cubic NiRh2S4 in Fd-3m, no. 227 by r²SCAN+rVV10 -> rigidity modulus 48 GPa, Young's modulus 129 GPa
monoclinic Cu2GeS3TeZn in Cm, no. 8 by r²SCAN+rVV10 -> rigidity modulus 33 GPa, Young's modulus 87 GPa
orthorhombic CuFeLiO4 in Imma, no. 74 by r2SCAN meta-GGA -> rigidity modulus 46 GPa, Young's modulus 120 GPa
orthorhombic B6Ta2Ti3 in Cmmm, no. 65 by r2SCAN meta-GGA -> rigidity modulus 224 GPa, Young's modulus 523 GPa
ScTi in Pbcm by r2SCAN meta-GGA -> rigidity modulus 42 GPa, Young's modulus 104 GPa
Sc4Pd3In in R-3m by r2SCAN meta-GGA -> rigidity modulus 37 GPa, Young's modulus 99 GPa
orthorhombic GaSbTeZn in Pmn21, no. 31 by r²SCAN+rVV10 -> rigidity modulus 29 GPa, Young's modulus 75 GPa
monoclinic Co7Pt3 in C2/m, no. 12 by r2SCAN meta-GGA -> rigidity modulus 95 GPa, Young's modulus 247 GPa
monoclinic CdCu2GeS2Te2 in C2, no. 5 by r²SCAN+rVV10 -> rigidity modulus 25 GPa, Young's modulus 67 GPa
rhombohedral zirconium monoboride in R-3m, no. 166 by r²SCAN+D4 -> rigidity modulus 93 GPa, Young's modulus 235 GPa
Sn4SbTe3 in I4/mmm by r²SCAN+rVV10 -> rigidity modulus 24 GPa, Young's modulus 62 GPa
triclinic K2N2O5 in P1, no. 1 by r2SCAN meta-GGA -> rigidity modulus 7 GPa, Young's modulus 17 GPa